{"compound": "InGaZnO4 (amorphous, low density, 4.75 g/cm³)", "system": "O atom (bonded to 2 Ga and 1 Zn at 1.81 to 1.93 Å), no defects, quench #1", "method": "r²SCAN with semicore states", "remark": "such values missed their lab check; a learned potential made the glass", "¹⁷O quadrupole coupling constant (C_Q) [MHz]": 5.11}